Calculated properties

At the GGA-PBE level, Co3NiCu2 (Cm) (-1% [010] uniaxial strain) shows a maximum first-shell bond length around cobalt of 2.586 Å and an avg. transverse strain ε_T of 0.315 %.